Simulation summary

Formula	Symmetry	Method	Result
La2Cu2Ge3	Cmcm	r2SCAN	D_calc 7.22 g/cm^3; energy relative to competing phases 59 meV atom⁻¹; cohesive energy (E_coh) 4.58 eV per atom; N(E_F) 0.20 per eV per atom
Sr3CaBi12	P4/mmm	r2SCAN+rVV10	D_calc 9.33 g/cm^3; energy relative to competing phases 39 meV atom⁻¹; cohesive energy (E_coh) 2.90 eV per atom; N(E_F) 0.42 per eV per atom
trigonal MgTiTeO6	P-31c	r2SCAN	D_calc 4.90 g/cm^3; energy relative to competing phases 55 meV atom⁻¹; cohesive energy (E_coh) 5.11 eV per atom
hexagonal Pt2PbBi	P-6m2	r2SCAN+rVV10	D_calc 14.97 g/cm^3; energy relative to competing phases 1 meV atom⁻¹; cohesive energy (E_coh) 4.75 eV per atom; N(E_F) 0.43 per eV per atom
Fe7O9F3	R3	r2SCAN+U	D_calc 4.89 g/cm^3; energy relative to competing phases 63 meV atom⁻¹
hexagonal Sr4Y6Si6O25	P-6	r2SCAN	D_calc 4.41 g/cm^3; energy relative to competing phases 25 meV atom⁻¹; cohesive energy (E_coh) 6.67 eV per atom
monoclinic RbCaAgSnO4	P21/m	r2SCAN	D_calc 5.54 g/cm^3; energy relative to competing phases 36 meV atom⁻¹; cohesive energy (E_coh) 4.37 eV per atom
Zr2TiGe6	Cmcm	r2SCAN	D_calc 7.01 g/cm^3; energy relative to competing phases 31 meV atom⁻¹; cohesive energy (E_coh) 4.92 eV per atom; N(E_F) 0.26 per eV per atom